Computed values

crystal, symmetry, case, theory, remark, result
gaseous Hf(NMe2)2(OEt), -, name: bis(dimethylamido)(ethoxo)hafnium, G0W0@ωB97X-D3(BJ)//ωB97X-D3(BJ), not checked against measurements, "BE of occupied level 7 (levels counted from the highest, degeneracies grouped) 12.8 eV; BE of occupied level 8 (levels counted from the highest, degeneracies grouped) 13.1 eV; BE of occupied level 9 (levels counted from the highest, degeneracies grouped) 13.5 eV; BE of occupied level 10 (levels counted from the highest, degeneracies grouped) 13.7 eV; BE of occupied level 11 (levels counted from the highest, degeneracies grouped) 14.3 eV; BE of occupied level 12 (levels counted from the highest, degeneracies grouped) 14.9 eV"
α-aluminum oxide, R-3c, "Ga_{Al}–C_{O} center, charge -1, spin 1/2, about C1 symmetry, nucleus: Ga with 1 C at 1.86 Å and 5 O at 1.92 to 2.20 Å, part of the defect, 1.86 Å from the atom with the most spin", DD-PBE0 on HSE06 geometries, the isotropic part lacks core polarization, A_iso(⁶⁹Ga) -105 MHz; dipolar hyperfine coupling T(⁶⁹Ga) (A∥ = A_iso + 2T) 9.79 MHz
wurtzite zinc oxide, -, "V_{O}–In_{Zn} center, spin state with total moment 0 μB for defect charge +3 and 1 μB for defect charge +2, metastable form of the defect at charge +3", DD-r²SCAN + one-dimensional multiphonon theory with HSE06 coupling, "one charge is never the lowest (negative U); the pair isn't bound at some charges; one vibration describes it poorly; from an extrapolated curve; such values missed their lab check badly, and real capture can be far faster", σn(T = 300 K) for direct multiphonon capture of an electron at a defect of charge +3 7.2e-15 cm²
a-In-Ga-O (cation ratio In:Ga = 1:5), -, "O atom (bonded to 3 Ga; 3.04 Å from the defect) at an O vacancy holding one H (charge +1; as H on metal; the missing O was bonded to 3 Ga; nearest metals Ga at 1.9 Å, Ga at 2.1 Å, Ga at 2.4 Å, Ga at 3.4 Å and Ga at 3.6 Å)", r²SCAN, "not checked against measurements; a learned potential made the glass; includes a lasting rearrangement of the glass; without the cell's charged background, about 0.2 eV higher per unit of positive charge; with the core hole its sign may differ", initial-state contribution to the O 1s binding energy shift from the average over O atoms in the defect-free film 0.46 eV; initial-state ΔBE(O 1s) vs. the same atom without the defect 0.11 eV
4H-silicon carbide, -, "N_{i}, polytype 4H, defect charge -1, excl. free-carrier scattering, directional avg.", PBEsol (partly with r²SCAN force constants) + T-matrix and Boltzmann transport, "the same calculation in r2SCAN missed its lab check on dopants that give free carriers; the defect's scattering is probably a little low; from a small supercell, whose images affect the defect strongly", defect concentration for a 10% reduction in lattice thermal conductivity at room temperature 2.1e+18 cm^-3; defect concentration for a 50% reduction in lattice thermal conductivity at room temperature 4.7e+19 cm^-3
gaseous Mo(EtCp)(CO)2, -, name: dicarbonyl(ethylcyclopentadienyl)molybdenum, binary-encounter-Bethe (BEB) theory on G0W0 levels//ωB97X-D3(BJ), not checked against measurements, electron-impact ionisation rate coefficient for Maxwellian electrons at kT = 2 eV 1.9e-15 m³/s; electron-impact ionisation rate coefficient for Maxwellian electrons at kT = 3 eV 1e-14 m³/s; electron-impact ionisation rate coefficient for Maxwellian electrons at kT = 5 eV 5.2e-14 m³/s; electron-impact ionisation rate coefficient for Maxwellian electrons at kT = 10 eV 2.3e-13 m³/s
polar o-ZrO2 with 6.25% of the cations replaced by Mg and 3.12% of the O sites left vacant as compensation, -, "epitaxial constraint: polar phase (001), biaxial strain 0%, orientation of lowest energy for this phase, 1 SQS, Zr30Mg2O62", HSE06 on r²SCAN+rVV10 geometries, not checked against measurements; the polar phase is strongly distorted; the best-oriented polar phase is strongly distorted, energy above the polar Pca2_1 film -2.7 meV per formula unit
m-hafnia, -, "Zr_{Hf}–Ti_{Hf} center, charge 0, atom: O with 1 Ti at 1.92 Å, 1 Zr at 2.09 Å and 1 Hf at 2.16 Å, 1.9 Å from the defect", r²SCAN, -, ground-state q_Bader(O) -1.23 e; Bader charge difference Δq of O (defective minus pristine crystal) 0.06 e